Calculated properties

Formula, Case, Functional, Remark, Enthalpy at 298 K relative to the separated reactants [kJ/mol]
intermediate of the gas-phase oxidative addition Rh(EtCp) + H2 → RhH2(EtCp), "triplet PES, product bonds already made and reactant bonds still in place", r2SCAN-D4//ωB97X-D3(BJ), not checked against measurements, -100.4
an intermediate of the gas-phase ligand exchange Nb((CH3)3CN)(N(CH3)2)3 + SiH2Cl2 → Nb((CH3)3CN)(N(CH3)2)2Cl + SiH2ClN(CH3)2, "singlet, with both the old and the new bonds, off the path", ωB97M-V//ωB97X-D3(BJ), not checked against measurements, -44.8
reactant-complex minimum on the gas-phase potential energy surface for the protolysis TiF4 + CH3CH(CH3)OH → Ti(CH3CH(CH3)O)F3 + HF, S = 0, r2SCAN-D4//ωB97X-D3(BJ), not checked against measurements, -65.2
product complex in the Hf(CH3O)3(SiH3) + SiH3OCH3 silylation channel of the gas-phase Hf(CH3O)4 + Si2H6 reaction, S = 0, PW6B95-D3(BJ)//ωB97X-D3(BJ), not checked against measurements, 5.9
reactant complex of the gas-phase oxidative addition RhCp(CO) + H2O → RhHCp(OH)(CO), S = 0, PW6B95-D3(BJ)//ωB97X-D3(BJ), not checked against measurements, -68.5
product complex for the gas-phase ligand-exchange reaction MoO2F2 + Al(CH3)3 → MoO2(CH3)F + Al(CH3)2F, S = 0, PW6B95-D3(BJ)//ωB97X-D3(BJ), not checked against measurements, -190.9
the reactant complex of the gas-phase protolysis AlF3 + HCOOH → Al(HCOO)F2 + HF, singlet, PBE0-D3(BJ)//ωB97X-D3(BJ), not checked against measurements, -161.9
ligand-transfer intermediate in the gas-phase reaction ZrF4 + AlCl3 → ZrClF3 + AlCl2F, "in the singlet state, with the new bonds and those yet to be cleaved", PBE0-D3(BJ)//ωB97X-D3(BJ), not checked against measurements, -123.6
the reactant complex of the gas-phase reaction HfCl4 + Si(NH2)3 → HfCl3 + SiCl(NH2)3, "doublet; second reactant: a molecular model of a K centre, which is a threefold Si with an unpaired electron; surface modeled: silicon nitride", PW6B95-D3(BJ)//ωB97X-D3(BJ), not checked against measurements; strong spin-orbit coupling is left out, -141.8
the product complex of the gas-phase reaction MoOF4 + SiH(OSiH3)3 → MoH(O)F3 + SiF(OSiH3)3, singlet; second reactant: a molecular model of a hydride; surface modeled: silica, r2SCAN-D4//ωB97X-D3(BJ), not checked against measurements, -68.2
the reactant complex of the gas-phase reaction Si(CH3)2(N(CH3)2)2 + cyclo[NHSiH2NHSiH2] → Si(CH3)2(N(CH3)2)(cyclo[NSiH2NHSiH2]) + HN(CH3)2, singlet; second reactant: a molecular model of a silazane ring of two Si; surface modeled: silicon nitride, PW6B95-D3(BJ)//ωB97X-D3(BJ), not checked against measurements; a structure keeps a stray imaginary mode, -26.6
reactant complex of the gas-phase reaction Ru(C2H5)Cp(CO) + Si(OH)2(OSiH3)2 → RuH(OSi(OH)(OSiH3)2)(C2H5)Cp(CO), singlet; second reactant: a molecular model of a geminal silanol; surface modeled: silica, PW6B95-D3(BJ)//ωB97X-D3(BJ), not checked against measurements, -43.7